Compound, Space group, Theory, Result
Nb2O3Br3, "C2, monoclinic", r²SCAN+rVV10, formation energy -2.00 eV per atom
PbNbNBr4, "C2, monoclinic", r²SCAN+rVV10, splitting between the top two valence bands at the VBM 1.31 eV; smallest vertical gap to the next band up among states near the conduction band edge 1.72 eV; minimum splitting between the top two valence bands near the VBM 1.15 eV; average in-plane m_e* 0.64 mₑ
SrCa6MgPd2, "Fm-3m, cubic", PBEsol, density ρ 2.68 g/cm^3; electronic DOS g(E_F) 0.67 per eV per atom
Mg3OsH8, C2, r2SCAN, calculated energy band gap 4.37 eV